Compound; Space group; Case; Functional; Electronic density of states near the Fermi level (within about 0.2 eV) [states/eV per atom]
NiHf₃; P6₃/mmc; at 5 GPa; PBEsol; 1.073